| Formula | Symmetry | Case | Theory | Result |
|---|---|---|---|---|
| ruthenium monosilicide | No. 221 | randomly placed Ru vacancies, c = 2.8/100 per lattice site, or 6% relative to Ru sites only | DFT (PBEsol) | typical spacing from one ruthenium atom to the closest other ruthenium atom 2.89 Å; typical interatomic distance from ruthenium to the closest silicon atom 2.50 Å; typical spacing from one silicon atom to the closest other silicon atom 2.88 Å |
| ruthenium aluminide | No. 221 | randomly placed Al atoms on Ru sites, c = 6.1/100 per lattice site, or 12% relative to Ru sites only | DFT (PBEsol) | typical spacing from one ruthenium atom to the closest other ruthenium atom 2.97 Å; typical interatomic distance from ruthenium to the closest aluminum atom 2.50 Å; typical spacing from one aluminum atom to the closest other aluminum atom 2.71 Å |